First-principles data

With r²SCAN, we obtain for LiSn₂SeS₃ (R-3m) an average partial charge on lithium by Bader partitioning of 0.89 e, an average partial charge on tin by Bader partitioning of 1.48 e, an average partial charge on selenium by Bader partitioning of -0.83 e and an average partial charge on sulfur by Bader partitioning of -1.01 e.

Calculations on BaYCuCoO₅ (P4mm) with r2SCAN+U yield an average partial charge on barium by Bader partitioning of 1.58 e, an average partial charge on yttrium by Bader partitioning of 2.25 e, an average partial charge on copper by Bader partitioning of 1.10 e, an average partial charge on cobalt by Bader partitioning of 1.58 e and an average partial charge on oxygen by Bader partitioning of -1.30 e.

Calculations on Li₈Mn₂Pa₂O₁₁ (P1) with r2SCAN+U yield an average partial charge on lithium by Bader partitioning of 0.90 e, an average partial charge on manganese by Bader partitioning of 1.45 e, an average partial charge on protactinium by Bader partitioning of 2.81 e and an average partial charge on oxygen by Bader partitioning of -1.43 e.

Calculations on Ti₄AlC₃ (P6₃/mmc) with r²SCAN yield an average partial charge on titanium by Bader partitioning of 1.63 e, an average partial charge on aluminum by Bader partitioning of -0.80 e and an average partial charge on carbon by Bader partitioning of -1.90 e.